Computed values

monoclinic La4YZr3Bi2Sb2 (C2) / r2SCAN / mean distance from the Y site to its 8 nearest neighbours 3.192 Å
monoclinic LiY2OsO6 (P2_1/c) / PBEsol / mean distance from the Y site to its 8 nearest neighbours 2.410 Å